Simulation summary

According to PBEsol, for the best-conducting or the mean polarisation, SnPdMg (No. 216) (wavelength: 633, thickness: 10) has a lowest plasmon energy for the electric field along the most conductive direction or averaged over directions of 2.52 eV.